DFT results

Calculations on GaAlInScN₄ (P2/m) with SevenNet-0 (machine-learned potential) yield a ΔH_mix relative to ScInAl₂N₄ (P2/m) and ScInGa₂N₄ (P2/m) of 6.453 meV atom⁻¹.